Calculated properties

Crystal	Space group	Theory	Result
C6H6N2O	P2_1/c	HSE06	calculated band gap 4.62 eV
CH14CoN11O7	I4_1md	r2SCAN+rVV10	electrons per atom (filled shells, N 2p) 3.4; band centre from the valence band top (filled shells, N 2p) -5.31 eV; electrons per atom (filled shells, H 1s) 0.4; band centre from the valence band top (filled shells, H 1s) -6.67 eV
Ca3Au4	R-3	r2SCAN	reflectance (450 nm) 57 %; reflectance (550 nm) 57 %; reflectance (633 nm) 58 %; reflectance (650 nm) 57 %
Ni3Cu2Zn2	C2/m	r2SCAN	elastic constant (C11) 265 GPa; elastic constant (C12) 147 GPa; elastic constant (C13) 103 GPa; elastic constant (C22) 217 GPa; elastic constant (C23) 144 GPa; elastic constant (C33) 249 GPa